Computed values

crystal; case; method; remark; initial-state In 1s binding-energy shift (relative to its element's mean in the defect-free film) [eV]; initial-state In 1s binding-energy shift (relative to the same atom without the defect) [eV]
low-density amorphous InGaZnO4 (5.24 g/cm³); "In atom (bonded to 6 O; 3.76 Å from the defect) at interstitial H (charge -1; as H on metal; nearest metals In at 1.8 Å, In at 1.9 Å, Zn at 2.8 Å, Zn at 3.0 Å and Zn at 3.3 Å)"; r2SCAN; "not checked against measurements; a learned potential made the glass; usually not the lowest form at this charge; includes a lasting rearrangement of the glass; without the cell's charged background, about 0.2 eV higher per unit of positive charge; with the core hole its sign may differ"; -0.38; 0.15